DFT results

At the HSEsol level, the tetragonal Ti4CuGa5(1 0 1) surface (P4/m) (13.1 Å film) shows a density of states N(E) averaged over approximately EF ± 0.2 eV of 0.445 states/eV per atom.